Calculated properties

formula & symmetry & functional & bulk modulus [GPa] \\
\hline
orthorhombic WIn$_2$BiO$_8$ & Cmmm & PBEsol & 162 \\